amorphous InGaZnO4 with a low mass density of 4.75 g cm⁻³, In atom (neighbours O at 2.09, 2.17, 2.19, 2.32, 2.34 and 2.38 Å; nearest metal Ga at 2.99 Å; 5.09 Å from the defect) at an O vacancy holding one H (charge 0; as H on metal; the missing O was bonded to 2 In and 1 Zn; nearest metals Zn at 1.7 Å, In at 2.3 Å, In at 2.4 Å, Ga at 3.2 Å and Ga at 3.7 Å); HSE06 on r2SCAN geometries (remark: a learned potential made the glass; this form is never the stable one in HSE06); s-orbital spin population in the atom's PAW sphere 0.005 electrons; p-projected spin density integrated over the atomic PAW sphere 0.003 electrons; d-orbital spin population in the atom's PAW sphere 0.001 electrons